Relaxed structures from a DFT study of an ordered monolayer of the carboxylic acid C8H8O2 (R-COOH → RCOO* + ½ H2, R = benzyl) on bare Ir(111)

They can include metastable forms, forms that only their symmetry keeps from distorting, and reference structures, such as a clean host or a free molecule. Many lattices were held, and may come from another functional. Learned potentials proposed many of the starting structures, and made any amorphous part.

A slab (16 C, 14 H, 24 Ir and 4 O atoms), relaxed in rev-vdW-DF2 with the first 12 atoms held:
58
Lattice="-8.1328 0 0 0 -4.6954 0 0 0 36" pbc="T T F"
Ir -5.422 -3.13 1
Ir -2.711 -3.13 1
Ir 0 -3.13 1
Ir -6.777 -0.783 1
Ir -4.066 -0.783 1
Ir -1.355 -0.783 1
Ir -6.777 -3.913 3.213
Ir -4.066 -3.913 3.213
Ir -1.355 -3.913 3.213
Ir -5.422 -1.565 3.213
Ir -2.711 -1.565 3.213
Ir 0 -1.565 3.213
Ir -2.72 -4.69 5.445
Ir -6.782 -2.356 5.426
Ir -4.066 -2.355 5.424
Ir -1.358 -2.364 5.446
Ir -8.126 -0.003 5.44
Ir -5.426 -0.025 5.457
Ir -8.123 -3.126 7.644
Ir -5.424 -3.146 7.573
Ir -4.059 -0.784 7.649
Ir -1.358 -0.77 7.57
Ir -2.716 -3.12 7.676
Ir -6.784 -0.795 7.679
O -8.075 -2.993 9.717
O -4.011 -0.94 9.724
O -2.919 -2.942 9.815
O -6.994 -0.987 9.82
C -3.592 -1.99 10.33
C -7.655 -1.949 10.332
H -5.06 -2.658 11.615
H -1.004 -1.354 11.641
C -4.12 -2.075 11.745
H -6.437 -4.405 11.775
H -2.37 -4.246 11.774
C -0.038 -1.895 11.754
H -0.323 -2.92 12.019
H -4.449 -1.065 12.017
C -2.543 -3.815 12.765
C -6.61 -0.135 12.768
C -3.342 -2.677 12.883
C -7.405 -1.275 12.89
H -5.434 -3.368 13.816
H -1.36 -0.574 13.818
C -1.979 -4.384 13.906
C -6.05 -4.254 13.908
C -3.558 -2.135 14.159
C -7.623 -1.812 14.169
H -0.127 -2.69 14.272
H -4.197 -1.257 14.259
C -2.206 -3.848 15.174
C -6.278 -0.09 15.178
C -3.002 -2.712 15.3
C -7.072 -1.227 15.308
H -5.832 -4.305 16.054
H -1.758 -4.322 16.052
H -3.193 -2.266 16.28
H -7.264 -1.668 16.29

A slab (16 C, 14 H, 24 Ir and 4 O atoms), relaxed in rev-vdW-DF2 with the first 12 atoms held:
58
Lattice="-1.3555 7.0432 0 -5.4218 0 0 0 0 36" pbc="T T F"
Ir -5.422 1.565 1
Ir -2.711 1.565 1
Ir -4.066 3.913 1
Ir -1.355 3.913 1
Ir -5.422 6.261 1
Ir -2.711 6.261 1
Ir -4.066 0.782 3.213
Ir -1.355 0.782 3.213
Ir -5.422 3.13 3.213
Ir -2.711 3.13 3.213
Ir -4.066 5.478 3.213
Ir -1.355 5.478 3.213
Ir -4.067 2.345 5.415
Ir -1.372 2.355 5.449
Ir -5.435 4.704 5.442
Ir -2.716 4.698 5.429
Ir -1.359 7.037 5.441
Ir -4.059 7.038 5.456
Ir -5.435 1.593 7.575
Ir -4.095 3.885 7.577
Ir -2.686 6.25 7.644
Ir -5.398 6.27 7.64
Ir -2.726 1.574 7.664
Ir -1.358 3.91 7.659
O -2.673 6.019 9.728
O -5.396 6.492 9.719
O -3.008 1.479 9.782
O -1.505 4.056 9.769
C -3.695 0.535 10.299
C -2.183 4.992 10.312
H -4.798 1.733 11.607
H -5.395 3.943 11.636
C -4.288 0.751 11.675
H -3.203 3.878 11.706
C -2.609 4.813 11.751
H -6.429 7.042 11.822
H -1.688 1.697 11.881
H -3.307 5.624 12.001
C -5.731 4.144 12.658
C -2.085 1.319 12.827
C -3.365 0.762 12.869
C -1.597 4.644 12.859
H -3.929 3.419 13.604
C -4.91 3.87 13.754
C -1.334 1.396 13.997
H -5.761 1.818 13.958
C -3.845 0.278 14.091
H -6.177 6.851 14.122
C -2.017 4.913 14.172
H -2.994 5.368 14.337
C -5.348 4.102 15.058
C -1.836 0.964 15.222
C -3.105 0.392 15.266
C -1.199 4.63 15.265
H -4.695 3.862 15.902
H -1.227 1.06 16.126
H -3.52 0.015 16.205
H -1.556 4.843 16.277

A slab (16 C, 14 H, 24 Ir and 4 O atoms), relaxed in rev-vdW-DF2 with the first 12 atoms held:
58
Lattice="-1.3555 7.0432 0 -5.4218 0 0 0 0 36" pbc="T T F"
Ir -5.422 1.565 1
Ir -2.711 1.565 1
Ir -4.066 3.913 1
Ir -1.355 3.913 1
Ir -5.422 6.261 1
Ir -2.711 6.261 1
Ir -4.066 0.782 3.213
Ir -1.355 0.782 3.213
Ir -5.422 3.13 3.213
Ir -2.711 3.13 3.213
Ir -4.066 5.478 3.213
Ir -1.355 5.478 3.213
Ir -2.701 0.001 5.409
Ir -0.003 0.001 5.42
Ir -4.073 2.359 5.443
Ir -1.349 2.36 5.45
Ir -5.427 4.694 5.428
Ir -2.717 4.693 5.48
Ir -2.735 1.552 7.578
Ir -1.36 3.907 7.648
Ir -5.402 6.288 7.564
Ir -5.419 1.534 7.651
Ir -4.085 3.907 7.659
Ir -2.716 6.278 7.657
O -1.183 4.057 9.725
O -5.516 1.365 9.765
O -4.322 4.076 9.754
O -2.775 6.554 9.779
C -0.928 0.561 10.312
C -5.469 4.256 10.284
H -5.147 5.927 11.465
H -2.592 0.811 11.568
C -1.511 1.016 11.641
H -1.388 2.111 11.633
C -5.541 4.903 11.65
H -3.07 3.643 11.665
H -1.18 5.023 11.912
C -3.516 3.716 12.661
H -4.455 1.379 12.8
C -4.784 4.289 12.8
C -0.997 0.498 12.968
C -5.154 0.847 13.45
H -4.229 6.636 13.483
H -1.853 2.795 13.689
C -2.836 3.253 13.791
C -3.237 6.9 13.838
C -5.347 4.392 14.081
H -6.322 4.865 14.198
C -4.812 0.599 14.78
H -3.834 0.901 15.145
C -3.396 3.371 15.062
C -4.665 3.931 15.205
C -2.902 6.663 15.172
C -0.298 0.002 15.653
H -3.63 6.194 15.834
H -2.841 3.015 15.936
H -5.126 4.02 16.193
H -1.384 6.882 16.7

A slab (16 C, 14 H, 28 Ir and 4 O atoms), relaxed in rev-vdW-DF2 with the first 14 atoms held:
62
Lattice="-5.4218 -4.6954 0 1.3555 -7.0432 0 0 0 36" pbc="T T F"
Ir -4.066 -10.174 1
Ir -2.711 -7.826 1
Ir 0 -7.826 1
Ir -4.066 -5.478 1
Ir -1.355 -5.478 1
Ir -2.711 -3.13 1
Ir 0 -3.13 1
Ir -4.066 -8.608 3.213
Ir -1.355 -8.608 3.213
Ir -2.711 -6.261 3.213
Ir 0 -6.261 3.213
Ir -4.066 -3.913 3.213
Ir -1.355 -3.913 3.213
Ir 0 -1.565 3.213
Ir -2.704 -9.395 5.42
Ir 0 -4.7 5.428
Ir -1.351 -2.359 5.442
Ir 0.002 -0.009 5.394
Ir -4.062 -7.062 5.458
Ir -1.366 -7.036 5.456
Ir -2.697 -4.696 5.456
Ir -4.067 -10.215 7.577
Ir 0.033 -7.808 7.594
Ir -4.088 -5.482 7.602
Ir -2.735 -3.118 7.637
Ir -2.708 -7.825 7.674
Ir -1.348 -5.479 7.686
Ir 0.003 -3.135 7.658
O -0.096 -3.284 9.726
O -2.857 -2.981 9.714
O -2.637 -8.052 9.789
O -1.201 -5.279 9.809
H -3.522 -11.194 10.333
C -2.101 -9.074 10.328
C -0.678 -4.248 10.346
H -1.091 -1.054 11.158
C -3.746 -11.209 11.406
H -2.62 -6.023 11.464
C -2.167 -9.238 11.822
C -0.584 -4.09 11.845
C 0.744 -7.433 11.883
H -0.53 -3.007 12.035
H 0.434 -4.449 12.079
H -2.518 -2.476 12.171
C -3.131 -10.309 12.282
H -2.414 -8.273 12.279
C -2.461 -5.736 12.507
C -1.515 -4.758 12.826
C 0.449 -7.495 13.246
H -3.941 -7.108 13.267
C -3.186 -6.361 13.527
H -0.285 -8.207 13.633
C -3.435 -10.371 13.65
C 1.081 -6.619 14.129
C -1.35 -4.392 14.173
H -2.955 -9.671 14.341
H -0.62 -3.616 14.429
C -2.979 -6.031 14.866
H 0.85 -6.659 15.197
C -2.064 -5.026 15.187
H -3.551 -6.53 15.652
H -1.906 -4.735 16.229

A slab (16 C, 14 H, 28 Ir and 4 O atoms), relaxed in rev-vdW-DF2 with the first 14 atoms held:
62
Lattice="-9.4882 -2.3477 0 0 -4.6954 0 0 0 36" pbc="T T F"
Ir -6.777 -5.478 1
Ir -4.066 -5.478 1
Ir -8.133 -3.13 1
Ir -5.422 -3.13 1
Ir -2.711 -3.13 1
Ir 0 -3.13 1
Ir -1.355 -0.783 1
Ir -8.133 -6.261 3.213
Ir -6.777 -3.913 3.213
Ir -4.066 -3.913 3.213
Ir -1.355 -3.913 3.213
Ir -5.422 -1.565 3.213
Ir -2.711 -1.565 3.213
Ir 0 -1.565 3.213
Ir -8.129 -4.699 5.424
Ir -5.413 -4.689 5.45
Ir -2.723 -4.708 5.428
Ir -6.781 -2.354 5.443
Ir -4.068 -2.352 5.428
Ir -1.348 -2.352 5.421
Ir -9.48 -7.034 5.453
Ir -6.775 -5.477 7.569
Ir -8.146 -3.13 7.649
Ir -2.685 -3.141 7.585
Ir -1.386 -0.777 7.593
Ir -4.06 -5.485 7.688
Ir -5.425 -3.12 7.652
Ir -0.015 -3.114 7.674
O -8.14 -3.327 9.73
O -5.276 -3.029 9.739
O -9.284 -5.302 9.783
O -4.067 -1.094 9.817
C -8.572 -4.381 10.312
C -4.521 -2.176 10.324
H -0.429 -4.775 11.388
C -8.133 -4.56 11.744
C -4.026 -2.595 11.701
H -2.929 -2.464 11.652
H -7.059 -4.292 11.756
H -4.237 -3.671 11.781
H -8.2 -5.627 11.999
C -0.251 -0.338 12.438
C -8.881 -3.739 12.773
C -4.554 -1.877 12.921
H -2.896 -5.218 12.998
H -1.486 -3.423 13.177
H -6.285 -3.145 13.177
C -0.855 -4.274 13.446
C -3.811 -5.537 13.494
C -5.708 -2.313 13.582
C -8.68 -4.04 14.127
H -8.014 -4.862 14.394
C -4.196 -4.947 14.698
C -0.65 -4.581 14.791
C -6.091 -1.737 14.794
H -3.601 -4.134 15.122
C -9.312 -3.306 15.129
H -6.98 -2.114 15.305
C -5.338 -5.402 15.358
H -1.124 -3.978 15.569
H -9.148 -3.565 16.179
H -5.641 -4.952 16.307

A slab (16 C, 14 H, 28 Ir and 4 O atoms), relaxed in rev-vdW-DF2 with the first 14 atoms held:
62
Lattice="-5.4218 -4.6954 0 1.3555 -7.0432 0 0 0 36" pbc="T T F"
Ir -4.066 -10.174 1
Ir -2.711 -7.826 1
Ir 0 -7.826 1
Ir -4.066 -5.478 1
Ir -1.355 -5.478 1
Ir -2.711 -3.13 1
Ir 0 -3.13 1
Ir -4.066 -8.608 3.213
Ir -1.355 -8.608 3.213
Ir -2.711 -6.261 3.213
Ir 0 -6.261 3.213
Ir -4.066 -3.913 3.213
Ir -1.355 -3.913 3.213
Ir 0 -1.565 3.213
Ir -1.359 -7.054 5.41
Ir -5.401 -4.709 5.434
Ir -2.718 -4.695 5.44
Ir 0.006 -4.695 5.414
Ir -1.353 -2.356 5.436
Ir -2.694 -9.386 5.464
Ir -4.069 -7.056 5.454
Ir -4.077 -10.192 7.603
Ir 0.006 -7.8 7.597
Ir -1.321 -5.506 7.569
Ir -2.698 -7.822 7.674
Ir -4.067 -5.481 7.668
Ir -0.024 -3.156 7.652
Ir -2.709 -3.125 7.658
O -2.528 -3.229 9.746
O -2.759 -7.63 9.778
O -3.945 -5.681 9.753
O -0.258 -3.28 9.759
C -3.399 -6.68 10.344
C -1.399 -3.445 10.305
H 0.534 -5.434 10.459
H -1.119 -7.919 11.444
H -4.177 -3.887 11.434
C 0.701 -5.289 11.532
H -2.261 -4.772 11.668
C -1.479 -3.999 11.716
C -3.645 -6.754 11.83
H -4.367 -7.585 11.917
C -3.546 -10.463 12.1
H -4.192 -5.848 12.125
C -0.228 -4.585 12.311
H -1.9 -3.215 12.366
C -1.333 -7.672 12.488
C -2.536 -7.039 12.814
H -0.824 -1.424 13.228
C -3.309 -10.318 13.469
C -0.419 -7.998 13.494
C 0.011 -4.448 13.685
H -3.738 -3.646 13.917
C -2.788 -6.717 14.157
C -4.256 -9.674 14.265
H -0.715 -3.913 14.307
H -3.723 -6.209 14.418
C -0.697 -7.715 14.831
C -1.885 -7.06 15.161
H -4.084 -9.555 15.338
H 0.026 -7.975 15.61
H -2.106 -6.81 16.202

A slab (16 C, 14 H, 32 Ir and 4 O atoms), relaxed in rev-vdW-DF2 with the first 16 atoms held:
66
Lattice="-6.7773 -2.3477 0 1.3555 -7.0432 0 0 0 36" pbc="T T F"
Ir -5.422 -7.826 1
Ir -2.711 -7.826 1
Ir -4.066 -5.478 1
Ir -1.355 -5.478 1
Ir -5.422 -3.13 1
Ir -2.711 -3.13 1
Ir 0 -3.13 1
Ir -1.355 -0.783 1
Ir -4.066 -8.608 3.213
Ir -5.422 -6.261 3.213
Ir -2.711 -6.261 3.213
Ir 0 -6.261 3.213
Ir -4.066 -3.913 3.213
Ir -1.355 -3.913 3.213
Ir -2.711 -1.565 3.213
Ir 0 -1.565 3.213
Ir -1.354 -7.051 5.424
Ir -4.069 -7.024 5.423
Ir 1.349 -7.041 5.428
Ir -5.421 -4.688 5.446
Ir -2.716 -4.689 5.425
Ir -0.007 -4.686 5.386
Ir -4.081 -2.358 5.457
Ir -1.374 -2.34 5.45
Ir -5.428 -7.794 7.592
Ir -2.723 -7.809 7.598
Ir -1.328 -5.487 7.581
Ir -0.005 -3.172 7.593
Ir -4.056 -5.487 7.672
Ir -5.461 -3.122 7.655
Ir -2.717 -3.133 7.658
Ir -1.371 -0.773 7.663
O -2.785 -3.289 9.739
O -3.795 -5.336 9.765
O -5.714 -3.171 9.758
O -1.205 -0.644 9.761
C -3.23 -4.332 10.327
C -0.062 -0.641 10.336
H -0.641 -4.328 10.42
H -3.562 -8.184 10.58
H -5.186 -6.297 11.342
C -0.539 -4.148 11.496
H -1.638 -7.106 11.616
C -3.402 -8.32 11.653
C -3.062 -4.395 11.823
C -0.069 -0.393 11.829
H 0.402 -6.812 12.039
C 0.738 -3.937 12.022
C -2.307 -7.694 12.249
H -3.377 -5.395 12.155
C -1.665 -4.117 12.327
H -3.768 -3.668 12.26
H -0.254 -1.366 12.32
C -5.621 -2.078 12.412
C -5.867 -6.06 13.389
C -2.07 -7.83 13.618
C -1.484 -3.884 13.698
H -4.867 -5.912 13.805
C -5.375 -2.213 13.786
H -1.211 -7.336 14.081
C -0.208 -3.687 14.227
H -2.359 -3.851 14.354
H -6.042 -2.836 14.391
C -4.292 -1.567 14.388
H -0.087 -3.51 15.299
H -4.118 -1.684 15.461

A slab (16 C, 14 H, 32 Ir and 4 O atoms), relaxed in rev-vdW-DF2 with the first 16 atoms held:
66
Lattice="-10.8437 0 0 0 -4.6954 0 0 0 36" pbc="T T F"
Ir -8.133 -3.13 1
Ir -5.422 -3.13 1
Ir -2.711 -3.13 1
Ir 0 -3.13 1
Ir -9.488 -0.783 1
Ir -6.777 -0.783 1
Ir -4.066 -0.783 1
Ir -1.355 -0.783 1
Ir -9.488 -3.913 3.213
Ir -6.777 -3.913 3.213
Ir -4.066 -3.913 3.213
Ir -1.355 -3.913 3.213
Ir -8.133 -1.565 3.213
Ir -5.422 -1.565 3.213
Ir -2.711 -1.565 3.213
Ir 0 -1.565 3.213
Ir -2.711 -4.695 5.4
Ir -4.084 -2.355 5.434
Ir -9.482 -2.349 5.433
Ir -1.354 -2.347 5.4
Ir -10.825 -0.008 5.434
Ir -5.428 -0.001 5.433
Ir -8.13 -4.688 5.48
Ir -6.779 -2.34 5.479
Ir -8.174 -3.109 7.642
Ir -2.696 -3.14 7.607
Ir -0.059 -3.135 7.584
Ir -6.737 -0.762 7.642
Ir -4.007 -0.788 7.584
Ir -1.37 -0.791 7.608
Ir -5.382 -3.137 7.655
Ir -9.528 -0.789 7.655
O -5.461 -3.328 9.746
O -8.317 -2.954 9.722
O -9.447 -0.977 9.748
O -6.591 -0.608 9.722
C -6.021 -4.321 10.312
C -8.887 -1.971 10.313
H -3.593 -3.2 11.283
H -0.472 -0.857 11.283
C -6.027 -4.414 11.821
C -8.882 -2.068 11.823
H -7.088 -4.452 12.121
H -9.296 -3.067 12.056
H -7.822 -2.108 12.125
H -5.614 -0.717 12.059
C -4.046 -2.863 12.22
C -0.019 -0.517 12.219
C -5.299 -3.356 12.607
C -9.61 -1.011 12.608
H -1.658 -3.897 12.689
H -2.407 -1.549 12.696
C -0.686 -4.274 13.009
C -3.38 -1.926 13.013
C -5.856 -2.898 13.81
C -9.054 -0.549 13.811
H -6.831 -3.283 14.127
H -8.08 -0.934 14.13
C -0.124 -3.817 14.202
C -3.944 -1.472 14.207
C -9.724 -4.309 14.604
C -5.187 -1.965 14.607
H -0.649 -3.072 14.806
H -3.42 -0.726 14.812
H -9.27 -3.959 15.535
H -5.642 -1.617 15.538

A slab (16 C, 14 H, 32 Ir and 4 O atoms), relaxed in rev-vdW-DF2 with the first 16 atoms held:
66
Lattice="-8.1328 4.6954 0 -2.7109 -4.6954 0 0 0 36" pbc="T T F"
Ir -2.711 -3.13 1
Ir -6.777 -0.783 1
Ir -4.066 -0.783 1
Ir -1.355 -0.783 1
Ir -8.133 1.565 1
Ir -5.422 1.565 1
Ir -2.711 1.565 1
Ir -6.777 3.913 1
Ir -5.422 -1.565 3.213
Ir -2.711 -1.565 3.213
Ir -9.488 0.783 3.213
Ir -6.777 0.783 3.213
Ir -4.066 0.783 3.213
Ir -1.355 0.782 3.213
Ir -8.133 3.13 3.213
Ir -5.422 3.13 3.213
Ir -2.708 -4.684 5.425
Ir -6.775 -2.336 5.425
Ir -5.42 -0.002 5.433
Ir -2.723 -0.005 5.429
Ir -9.487 2.346 5.433
Ir -6.789 2.343 5.429
Ir -4.053 -2.347 5.453
Ir -8.119 0 5.453
Ir -1.348 -0.757 7.586
Ir -2.72 1.537 7.592
Ir -5.414 1.591 7.586
Ir -6.786 3.885 7.592
Ir -2.702 -3.141 7.666
Ir -6.768 -0.794 7.666
Ir -4.069 -0.784 7.657
Ir -8.135 1.564 7.656
O -2.483 -3.039 9.768
O -6.55 -0.691 9.768
O -4.272 -0.733 9.751
O -8.338 1.615 9.751
C -5.402 -0.576 10.323
C -9.468 1.772 10.322
H -3.376 1.34 10.775
H -7.437 3.685 10.774
H -3.928 -2.856 11.82
H -2.005 -1.635 11.841
H -7.993 -0.506 11.825
C -5.419 -0.183 11.789
H -6.075 0.707 11.845
C -3.151 0.931 11.765
C -9.485 2.168 11.787
C -7.215 3.278 11.766
H -5.934 -0.985 12.341
H -10.002 1.369 12.341
C -4.636 -3.481 12.362
C -8.702 -1.131 12.366
C -4.085 0.112 12.413
C -8.151 2.461 12.413
C -1.617 0.697 13.624
C -5.686 3.05 13.629
C -3.773 -0.398 13.679
C -7.842 1.955 13.681
H -3.361 -3.783 14.09
H -7.432 -1.427 14.098
H -4.494 -1.042 14.19
H -8.565 1.313 14.193
C -2.547 -0.107 14.284
C -6.617 2.247 14.289
H -2.313 -0.523 15.268
H -6.387 1.833 15.274
